Calculated properties

wurtzite Al0.67Sc0.33N with P on 4.17% of the anion sites, stress-free, one quasi-random Al32Sc16P2N46 cell by r²SCAN+rVV10 (remark: not checked against measurements) -> cell length a 3.287 Å, c-axis lattice parameter 5.056 Å
amorphous In-Ga oxide (In:Ga = 2:1), In atom (bonded to 6 O; 3.72 Å from the defect) at an O vacancy (charge 0; the missing O was bonded to 1 In and 2 Ga; nearest metals Ga at 2.0 Å, In at 2.1 Å, Ga at 2.3 Å, In at 2.4 Å and In at 3.2 Å) by HSE06 on r²SCAN geometries (remark: such values missed their lab check, which had only other elements; a learned potential made the glass) -> ¹¹⁵In quadrupolar coupling constant C_Q -382 MHz
gas-phase dissociative ionization e⁻ + RuCp(allyl)(CO) → RuCp(CO)⁺ + allyl + 2 e⁻ by ωB97M-V//ωB97X-D3(BJ) (remark: not checked against measurements) -> reaction threshold energy from thermochemistry at 0 K 9.96 eV
ZnO (P63mc) with Ta on 2.08% of the Zn sites (8.8×10²⁰ cm⁻³), periodic array of neutral dopants, at the undoped r2SCAN lattice, site symmetry 3m, no spin-orbit coupling by LAK on r²SCAN geometries (remark: not checked against measurements; the conduction band edge is ill-defined) -> doping-induced shift of the lowest level of the split conduction band edge -0.554 eV, spectral weight of the lowest CBM-derived level 49 %, ΔE_C on doping, 2nd-lowest sublevel of the split edge 0.678 eV, spectral weight of the first excited sublevel of the split conduction band minimum (CBM) 46 %
gas-phase dissociative electron attachment e⁻ + GaCl2(NMe2) → GaCl(NMe2) + Cl⁻ by ωB97M-V//ωB97X-D3(BJ) (remark: not checked against measurements) -> reaction threshold energy from thermochemistry at 0 K 0.78 eV
amorphous InZnO_x (In/Zn = 1/2), Zn atom (bonded to 4 O; 3.70 Å from the defect) at an O vacancy holding one H (charge +1; as H on metal; the missing O was bonded to 3 In and 1 Zn; nearest metals Zn at 2.1 Å, In at 2.1 Å, In at 2.6 Å, In at 3.1 Å and In at 3.2 Å) by r²SCAN (remark: such values missed their lab check; a learned potential made the glass) -> ⁶⁷Zn quadrupole coupling constant (C_Q) 25.1 MHz, electric-field-gradient (EFG) asymmetry η 0.65
cubic Al (aluminium) (space group Fm-3m), randomly distributed substitutional Si on Al sites, 12.0 per 100 lattice sites, atoms at rest, averaged over directions by r²SCAN + Kubo-Greenwood on PBEsol geometries (remark: not checked against measurements) -> ρ_0 5.6 μΩ-cm, ratio of residual resistivity ρ_0 to defect content 0.47 μΩ cm per % of sites
clean Cu(111) surface, Br atom (bonded to 3 Cu of the surface; one of 2 alike) of reacted GeBr4 (split into Br2Ge (on Cu) and 2 × Br (on Cu)), coverage 1.14 per nm² by r²SCAN ΔSCF on r²SCAN+rVV10 geometries (remark: its lab check passed, but had no case like this; other products may be lower) -> Br 3d5/2 binding energy (referenced to the Fermi level, calibrated to one measured line) 68.69 eV
amorphous Si3N4 with 4.3 NH2 and 4.3 NH per nm², reaction Ru(dmbd)(CO)3 → RuC9H10O3(NH2)* (in which the surface's Si-N bond parts, with what it took from the surface in brackets; Ru(dmbd)(CO)3 = tricarbonyl(2,3-dimethylbutadiene)ruthenium) at a full inhibitor layer of acetylacetone (enol) (bound by Hacac + NH2* → C5H7O2* + NH3; 3.4 per nm²), less one molecule per cell,, 1.16 nm² cell by optB88-vdW//r²SCAN+rVV10 (remark: not checked against measurements; its edge-sharing tetrahedra may be unusually reactive; one patch of a glass that a learned potential made; the slab has a lower form) -> apparent activation energy relative to the separated reactants 0.75 eV, activation energy from the adsorbed state 1.83 eV, ΔE‡ shift of the TS level by the inhibitor (inhibited − uninhibited, best site on each) -0.10 eV, E(adsorbed products) − E(separated reactants) 0.34 eV
InGaZnO4 in a low-density amorphous state at 4.75 g/cm³, O vacancy (charge +1; the missing O was bonded to 3 In and 1 Ga; nearest metals In at 2.0 Å, In at 2.3 Å, In at 2.5 Å, Ga at 2.7 Å and Zn at 3.5 Å) by r²SCAN (remark: not checked against measurements; a learned potential made the glass; this form is never the stable one in HSE06) -> standard deviation of the complete electron paramagnetic resonance line shape from hyperfine coupling to indium, gallium and hydrogen nuclei 385.9 mT, rms width of the whole ESR spectrum from In, Ga and H hyperfine coupling with the dominant nucleus omitted 55.9 mT, normalized participation ratio of the spin density (~170-atom cell) 0.044
Ga2O3 in the amorphous phase, Ga atom (bonded to 4 O at 1.82 to 1.89 Å) (the higher in coupling of 2 such), defect-free, quenched sample 3 by r²SCAN with semicore states (remark: such values missed their lab check; a learned potential made the glass) -> quadrupole interaction constant C_Q of the ⁷¹Ga nucleus 26.0 MHz
orthorhombic TiSi2 (titanium disilicide) (space group Fddd), phosphorus interstitial, another low site, P takes a site of Si and pushes that atom out, P next to 3 Si and 4 Ti, host Si displaced off the lattice sites, 0.44 Å from the nearest ideal Si site by r²SCAN -> net Bader charge of phosphorus -1.53 e, P Bader volume 17.4 Å^3
amorphous In-Ga-Zn oxide (In:Ga:Zn = 1:4:1), Ga atom (bonded to 5 O; 3.51 Å from the defect) at interstitial H (charge -1; as a hydroxyl; nearest metals Ga at 2.6 Å, In at 2.7 Å, In at 2.8 Å, In at 2.9 Å and Zn at 2.9 Å) by HSE06 on r²SCAN geometries (remark: such values missed their lab check; a learned potential made the glass; metals trap two of the electrons, and in HSE06 such forms are almost never as stable as charge +1; includes a lasting rearrangement of the glass; the sign means little, as η is near 1) -> quadrupole interaction constant C_Q of the ⁷¹Ga nucleus -15.6 MHz
amorphous InZnO_x (In/Zn = 1/3), O atom (bonded to 4 Zn; 3.84 Å from the defect) at interstitial H (charge +1; as a hydroxyl; nearest metals Zn at 2.3 Å, In at 2.7 Å, Zn at 2.7 Å, Zn at 2.8 Å and In at 2.8 Å) by r²SCAN (remark: not checked against measurements; a learned potential made the glass; without the cell's charged background, about 0.2 eV higher per unit of positive charge; with the core hole its sign may differ) -> initial-state chemical shift of the O 1s binding energy from its mean in the defect-free film -0.06 eV, O 1s binding energy shift in the initial-state approximation, relative to the same atom without the defect 0.35 eV
orthorhombic antipolar Hf0.5Zr0.5O2 (space group No. 61, Pbca) containing manganese on 3.12% of its cation sites and charge-balancing oxygen vacancies on 1.56% of its O sites, stress-free, one quasi-random Zr16Hf15MnO63 cell by r²SCAN+rVV10 -> volume per cation 33.32 Å^3, net spin magnetization per simulation cell (FM initial moments) 5 Bohr magnetons
amorphous In-Ga-Zn-O (In:Ga:Zn = 1:3:2), Zn atom (bonded to 4 O; 2.55 Å from the defect) at interstitial H (charge +1; as a hydroxyl; nearest metals Zn at 2.2 Å, Zn at 2.4 Å, Ga at 2.4 Å, Zn at 2.5 Å and Zn at 2.5 Å) by LAK on r²SCAN geometries (remark: such values missed their lab check; a learned potential made the glass) -> ⁶⁷Zn quadrupole coupling constant (C_Q) 34.8 MHz
bare (110) face of RuAl, surface Ru atom (bonded to 6 Al and 4 Ru, and to Ti of the adsorbate; 0.1 Å below the adsorbate-free surface's top heavy atom) beside intact adsorbed TiBr4, coverage 1.00 per nm² by r²SCAN+rVV10 (remark: partly dissociated, with a bond stretched by over 18%; at best metastable, as a reacted form is lower) -> minimum Ru–Al bond length 2.56 Å, maximum bond distance r_max(Ru–Al) 2.63 Å, min. Ru-Ru bond distance 2.85 Å, longest Ru–Ru bond 2.95 Å, interatomic distance of the Ru-Ti bond (substrate to adsorbate) 2.11 Å
the aqueous cleavage of the Ga-N bond of Ga(OH)2(H2O)-NHGa(OH)2(H2O) (a cluster model of GaN) by two HF, 3 further explicit waters, etchant at 1 mol/L, its parts already together, a path on which the metal first binds the new group by ωB97M-V/SMD//B3LYP-D4 (remark: this method missed its lab check; rough, as its top isn't a saddle; the metal has fewer neighbors than in many solids, so may react far more easily than its film; the metal may hold too few waters; ωB97M-V's barriers on metals are below measured ones; forms with a further bridge, which can be much lower, were left out) -> overall free-energy barrier ΔG‡ (25 °C, largest climb from the reactants or any earlier minimum) 69.9 kJ/mol, log10 of the Eyring rate constant per bond (s⁻¹) at 25 °C and 1 M preassociated etchant 0.5
amorphous HfO2 with 6.7 OH per nm², reaction [C4H12NSi]* + Ru(tmm)(CO)3 → [C4H12NSi]Ru(tmm)(CO)2* + CO (Ru(tmm)(CO)3 = tricarbonyl(trimethylenemethane)ruthenium) at a full inhibitor layer of bis(dimethylamino)dimethylsilane (bound by SiMe2(NMe2)2 + H* → SiC4H12N* + C2H7N; 1.7 per nm²), 1.19 nm² cell by r²SCAN+rVV10 (remark: an unconfirmed saddle; one patch of a glass that a learned potential made) -> d(Ru–N) of the reacting pair at the TS 3.09 Å, d(Ru–C) of the reacting pair at the TS 2.91 Å
Ru(0001) with a quarter monolayer of atomic oxygen adsorbed at hcp hollows in a (2×2) arrangement, I atom (bonded to Si, and to Ru of the surface) of intact adsorbed SiH2I2, coverage 0.99 per nm² by RPBE ΔSCF on r²SCAN+rVV10 geometries (remark: its lab check passed, but had no case like this; at best metastable, as a reacted form is lower) -> I 3d5/2 binding energy (referenced to the Fermi level, calibrated to one measured line) 619.45 eV
amorphous InZnO_x (In/Zn = 2/1), In atom (bonded to 5 O at 2.08 to 2.21 Å), defect-free, quenched sample 2 by r²SCAN with semicore states (remark: such values missed their lab check, which had only other elements; a learned potential made the glass) -> ¹¹⁵In quadrupolar coupling constant C_Q 243 MHz
bare (0001) surface of α-Al2O3, C atom (bonded to 3 H and Si; one of 6 alike) of intact adsorbed SiMe3(NHSiMe3), coverage 0.73 per nm² by HSE06 ΔSCF on r²SCAN+rVV10 geometries (remark: its lab check passed, but had no case like this) -> E_B(C 1s) (adsorbate-free surface E_vac = 0, calibrated to one experimental line) 289.28 eV
Cl⁺ fragment ion production via e⁻ + VOCl3 → VOCl2 + Cl⁺ + 2e⁻ in the gas phase by PBE0-D3(BJ)//ωB97X-D3(BJ) (remark: not checked against measurements) -> reaction threshold energy from thermochemistry at 0 K 16.19 eV
amorphous In-Ga-Zn-O (In:Ga:Zn = 5:1:3), H atom (neighbours In at 1.76 Å (which has 5 O), Ga at 2.04 Å (4 O); nearest O at 2.49 and 2.54 Å) at interstitial H (charge -1; as H on metal; nearest metals In at 1.8 Å, Ga at 2.0 Å, Ga at 2.6 Å, Zn at 2.8 Å and In at 3.4 Å) by LAK on r²SCAN geometries (remark: such values missed their lab check, which had only other elements; a learned potential made the glass; usually not the lowest form at this charge) -> nuclear quadrupole coupling constant C_Q of ²H 0.066 MHz, electric-field-gradient (EFG) asymmetry η 0.21
gas-phase proton-transfer reaction SiH3N(CH3)2 + N2H4 → SiH3NHNH2 + HN(CH3)2 by PW6B95-D3(BJ)//ωB97X-D3(BJ) (remark: the same calculation in ωB97M-V missed its lab check on activation energies) -> ΔH‡(298 K) relative to separated reactants on the singlet surface 94.9 kJ/mol
the transition state of the gas-phase oxidative addition Ir(acac)(CO) + CH3OH → IrH(CH3O)(acac)(CO), singlet path; acac: acetylacetonate by ωB97X-D3(BJ) -> breaking oxygen–hydrogen bond distance 1.40 Å, MBO(O–H) for the breaking bond 0.30, incipient Ir–O bond distance 2.05 Å, Mayer bond order of the incipient Ir···O bond 0.62, incipient Ir–H bond distance 1.60 Å, Mayer bond order of the incipient Ir···H bond 0.72
gas-phase reaction SiH2Me2 + HF → SiH2MeF + CH4 by r²SCAN-D4//PBE0-D3(BJ) (remark: not checked against measurements; the barrier from the reactants' complex may be much higher) -> one-step activation enthalpy at 298 K relative to the separated reactants 124.1 kJ/mol
amorphous In-Ga-Zn-O (In:Ga:Zn = 1:3:6), Zn atom (bonded to 4 O; 3.13 Å from the defect) at an O vacancy holding one H (charge +1; as H on metal; the missing O was bonded to 2 Ga and 2 Zn; nearest metals Ga at 1.9 Å, Zn at 2.1 Å, Zn at 2.5 Å, Ga at 3.0 Å and Zn at 3.1 Å) by r²SCAN (remark: such values missed their lab check; a learned potential made the glass) -> ⁶⁷Zn quadrupole coupling constant (C_Q) -25.4 MHz, electric-field-gradient (EFG) asymmetry η 0.61
SiO2 on the polar faces of GaN, mean line of the regular Ga atoms inside the GaN in a stack by PBEsol on HSE06 geometries (remark: one small model of the interface) -> standard deviation of the initial-state Ga 2p core-level shift across atoms 0.11 eV
orthorhombic antipolar Hf0.5Zr0.5O2 (space group No. 61, Pbca) containing yttrium on 6.25% of its cation sites and charge-balancing oxygen vacancies on 1.56% of its O sites, clamped to the polar phase's (001) plane at +1% biaxial strain, in its own lowest orientation, one quasi-random Hf15Zr15Y2O63 cell by r²SCAN+rVV10 -> ECN of O 3.4, average bond length of O 2.147 Å
polar orthorhombic (Pca21) HfO2 with Sc on 3.12% of the cation sites and Ta on 3.12% of the cation sites, stress-free, one quasi-random Hf30ScTaO64 cell, single domain, axis 1 the long one and 3 along the polarization as counted from fluorite by r²SCAN+rVV10 (remark: not checked against measurements) -> C11 407 GPa, C22 417 GPa, C33 406 GPa, C23 134 GPa, C13 118 GPa, C12 156 GPa
cubic W (wolfram) (space group Im-3m), chlorine interstitial, most stable site, Cl next to 4 W by r²SCAN -> shortest chlorine-tungsten distance 2.16 Å, separation of the chlorine atom from the closest ideal Cl-neighboring tungsten lattice site 1.77 Å